First-principles data

When a surface O atom (bonded to Si, and to Si of the adsorbate; level with the adsorbate-free surface's top heavy atom) beside the adsorbed product of the step O-SiMe2(NMe2)* + N2H4 → O-SiMe2(NHNH2)* + HNMe2 (earlier: SiMe2(NMe2)2 binds at O-H and loses NMe2 as HNMe2) on (101) face of alpha-cristobalite SiO₂ carrying 4.9 hydroxyls per square nanometre as single silanols (surface coverage 0.61 nm⁻²) is calculated with r²SCAN on r²SCAN+rVV10 geometries (remark: the product may have lower forms), the O Bader charge (ground state) is -1.64 e and the final-state partial charge on O from Bader analysis, including the charge of the core hole is -0.92 e.